Computed values

DFT-PBEsol run on In₃Al₂As₂Sb₃ (space group R3m, no. 160) finished: minimum optical phonon frequency ω_min at the Γ point (imaginary modes negative) = 24.64 cm^-1
PET-MAD-S 1.6 (machine-learned potential) run on Na₃LaAs₂ (space group P3̄m1, no. 164) finished: minimum optical phonon frequency ω_min at the Γ point (imaginary modes negative) = 82.47 cm^-1
SevenNet-0 (machine-learned potential) run on Ti₆MnCo (space group I4/mmm, no. 139) finished: minimum optical phonon frequency ω_min at the Γ point (imaginary modes negative) = 78.53 cm^-1
DFT-PBEsol run on Cu₅Zn₄Al (space group P4/mmm, no. 123) finished: minimum optical phonon frequency ω_min at the Γ point (imaginary modes negative) = 74.15 cm^-1
MACE-MPA-0 (machine-learned potential) run on VNi6Si (space group P4/mmm) finished: minimum optical phonon frequency ω_min at the Γ point (imaginary modes negative) = 133.5 cm^-1
MACE-MPA-0 (machine-learned potential) run on CuNi₂In₂ (space group P3̄m1, no. 164) finished: minimum optical phonon frequency ω_min at the Γ point (imaginary modes negative) = 89.04 cm^-1
DFT (LDA) run on CrCoFe6 (space group I4/mmm) (remark: doubtful) finished: minimum optical phonon frequency ω_min at the Γ point (imaginary modes negative) = 175.6 cm^-1
PET-OMat-S (machine-learned potential) run on Ti₇W₅ (space group Cmmm, no. 65) finished: minimum optical phonon frequency ω_min at the Γ point (imaginary modes negative) = 63.04 cm^-1
DFT-PBEsol run on Pb₃FeNb₂O₉ (space group P3̄m1, no. 164) finished: minimum optical phonon frequency ω_min at the Γ point (imaginary modes negative) = -78.53 cm^-1
SevenNet-0 (machine-learned potential) run on BaMgPH (space group P4/nmm) finished: minimum optical phonon frequency ω_min at the Γ point (imaginary modes negative) = 52.36 cm^-1
rVV10 run on Ge₂CdO₂I₂ (space group C2/m, no. 12) finished: minimum optical phonon frequency ω_min at the Γ point (imaginary modes negative) = -130.4 cm^-1
DFT-PBEsol run on Ga4SiC4 (space group P63mc) finished: minimum optical phonon frequency ω_min at the Γ point (imaginary modes negative) = 51.43 cm^-1